When a 3-atom cobalt cluster adsorbed on θ-TaN(0001) whose next N sites are all filled by NH (most stable cluster geometry obtained, surface reaction not included) is calculated with r2SCAN+rVV10 (remark: this method missed its lab check; the program warned about an electronic state; the slab's magnetism may be an artefact; an idealized termination), the binding energy per atom against isolated adatoms (positive if bound) is 0.21 eV and the binding energy per atom against free atoms (positive if bound) is 3.17 eV.
We ran r2SCAN+rVV10 on Cu_2 on NH-terminated TiN(111), NH filling every site of the next N layer (most stable cluster geometry obtained, surface reaction not included) (remark: this method missed its lab check; an idealized termination) and found that its binding energy per atom against isolated adatoms (positive if bound) is 0.05 eV, its energy to detach one atom as an isolated adatom is 0.10 eV, its energy per atom relative to the bulk metal is 2.01 eV and its binding energy per atom against free atoms (positive if bound) is 2.13 eV.
We ran HSE06+D3(BJ)//r2SCAN+rVV10 on an adsorbed palladium cluster of 2 atoms on clean monoclinic HfO$_2$($\bar{1}$11) (most stable cluster geometry obtained, surface reaction not included) (remark: the same calculation in r2SCAN+rVV10 missed its lab check) and found that its binding energy per atom against isolated adatoms (positive if bound) is 0.05 eV, its energy to detach one atom as an isolated adatom is 0.10 eV and its binding energy per atom against free atoms (positive if bound) is 1.96 eV.
When a 6-atom Cu cluster on bare TaC(100) (lowest form found, unreacted with the surface) is calculated with RPBE (remark: the same calculation in r2SCAN+rVV10 missed its lab check), the binding energy per atom against isolated adatoms (positive if bound) is 0.75 eV, the energy to detach one atom as an isolated adatom is 1.02 eV, the energy per atom relative to the bulk metal is 0.53 eV, the binding energy per atom against free atoms (positive if bound) is 2.51 eV, the energy to split into adsorbed clusters of 4 and 2 atoms is 1.16 eV and the energy to split into adsorbed clusters of 3 and 3 atoms is 1.26 eV.
When Mo_5 on clean RuAl(110) (most stable cluster geometry obtained, surface reaction not included) is calculated with r2SCAN+rVV10 (remark: this method missed its lab check; the program warned about an electronic state; the slab's magnetism may be an artefact), the binding energy per atom against isolated adatoms (positive if bound) is 0.39 eV, the energy to detach one atom as an isolated adatom is 0.68 eV, the energy per atom relative to the bulk metal is 1.07 eV, the binding energy per atom against free atoms (positive if bound) is 4.91 eV and the energy to split into adsorbed clusters of 3 and 2 atoms is 1.16 eV.
We ran RPBE on Cu(111)-supported Ta3 cluster (most stable cluster geometry obtained, surface reaction not included) (remark: the same calculation in r2SCAN+rVV10 missed its lab check; rests on an intact structure that is metastable against reacting with the surface) and found that its binding energy per atom against isolated adatoms (positive if bound) is 1.88 eV, its energy to detach one atom as an isolated adatom is 3.22 eV, its energy per atom relative to the bulk metal is 2.26 eV and its binding energy per atom against free atoms (positive if bound) is 5.22 eV.
When Mo(110)-supported Sb5 cluster (most stable cluster geometry obtained, surface reaction not included) is calculated with RPBE (remark: the same calculation in r2SCAN+rVV10 missed its lab check; a much lower form may have been missed; a larger cell may hold a lower, longer shape), the binding energy per atom against isolated adatoms (positive if bound) is -0.20 eV, the energy to detach one atom as an isolated adatom is -0.08 eV, the binding energy per atom against free atoms (positive if bound) is 3.93 eV and the energy to split into adsorbed clusters of 3 and 2 atoms is -0.32 eV.
When Sb_4 cluster on graphene (most stable cluster geometry obtained, surface reaction not included) is calculated with PBEsol (remark: the same calculation in r2SCAN+rVV10 missed its lab check), the binding energy per atom against isolated adatoms (positive if bound) is 2.61 eV, the energy to detach one atom as an isolated adatom is 4.31 eV, the binding energy per atom against free atoms (positive if bound) is 2.65 eV and the energy to split into adsorbed clusters of 2 and 2 atoms is 3.42 eV.
When 6-atom Al cluster supported on α-cristobalite SiO$_2$(101) with a single-silanol density of 4.9 nm⁻² (most stable cluster geometry obtained, surface reaction not included) is calculated with r2SCAN+rVV10 (remark: this method missed its lab check; may include a change of the surface itself; rests on an intact structure that is metastable against reacting with the surface), the binding energy per atom against isolated adatoms (positive if bound) is 1.58 eV, the energy to detach one atom as an isolated adatom is 2.59 eV, the energy per atom relative to the bulk metal is 1.44 eV, the binding energy per atom against free atoms (positive if bound) is 2.30 eV, the energy to split into adsorbed clusters of 4 and 2 atoms is 3.56 eV and the energy to split into adsorbed clusters of 3 and 3 atoms is 3.26 eV.
We ran PBEsol on W(110)-supported Nb3 cluster (most stable cluster geometry obtained, surface reaction not included) (remark: the same calculation in r2SCAN+rVV10 missed its lab check) and found that its binding energy per atom against isolated adatoms (positive if bound) is 0.40 eV, its energy to detach one atom as an isolated adatom is 0.70 eV and its energy per atom relative to the bulk metal is 0.22 eV.
We ran PBEsol on Ru_2 on fully CH$_3$-terminated Si(111) (one CH$_3$ on each top Si atom) (most stable cluster geometry obtained, surface reaction not included) (remark: the same calculation in r2SCAN+rVV10 missed its lab check; may include a change of the surface itself; an atom lies within the surface; includes the cost of raising sunken adatoms to the surface; a much lower form may have been missed; rests on an intact structure that is metastable against reacting with the surface; the flat form isn't level) and found that its binding energy per atom against isolated adatoms (positive if bound) is -3.85 eV and its energy to detach one atom as an isolated adatom is -7.69 eV.
When a 2-atom aluminum cluster supported on bare β-Si$_3$N$_4$(0001) (most stable cluster geometry obtained, surface reaction not included) is calculated with r2SCAN+rVV10 (remark: this method missed its lab check; the program warned about an electronic state; the surface is metastable, as it has a lower form), the binding energy per atom against isolated adatoms (positive if bound) is -0.79 eV and the energy to detach one atom as an isolated adatom is -1.58 eV.
We ran rev-vdW-DF2 on Cu_5 cluster on the clean α-MoO$_3$(010) surface (most stable cluster geometry obtained, surface reaction not included) (remark: the same calculation in r2SCAN+rVV10 missed its lab check; may include a change of the surface itself) and found that its binding energy per atom against isolated adatoms (positive if bound) is -0.08 eV, its energy to detach one atom as an isolated adatom is -0.70 eV, its energy per atom relative to the bulk metal is 0.97 eV, its binding energy per atom against free atoms (positive if bound) is 2.63 eV and its energy to split into adsorbed clusters of 3 and 2 atoms is -0.24 eV.
We ran rev-vdW-DF2 on a 2-atom Co cluster on the bare, p(2×2)-reconstructed Ge(100) surface with buckled dimers (putative ground state, reactive adsorption included) (remark: the same calculation in r2SCAN+rVV10 missed its lab check; an atom lies within the surface; it reacts with the surface, and a lower structure may well be missing) and found that its binding energy per atom against isolated adatoms (positive if bound) is 0.52 eV, its energy per atom relative to the bulk metal is 0.48 eV and its binding energy per atom against free atoms (positive if bound) is 4.69 eV.
We ran RPBE on Ti_2 on clean RuO$_2$(110) (putative ground state, reactive adsorption included) (remark: the same calculation in r2SCAN+rVV10 missed its lab check; it reacts with the surface, and a lower structure may well be missing; the slab's magnetism may be an artefact) and found that its binding energy per atom against isolated adatoms (positive if bound) is 0.61 eV, its energy per atom relative to the bulk metal is -3.38 eV and its binding energy per atom against free atoms (positive if bound) is 8.19 eV.
When a 2-atom Cu cluster on bare hexagonal La2O3(0001) (lowest form found, unreacted with the surface) is calculated with rev-vdW-DF2 (remark: the same calculation in r2SCAN+rVV10 missed its lab check), the binding energy per atom against isolated adatoms (positive if bound) is 0.86 eV, the energy to detach one atom as an isolated adatom is 1.71 eV, the energy per atom relative to the bulk metal is 1.66 eV and the binding energy per atom against free atoms (positive if bound) is 1.94 eV.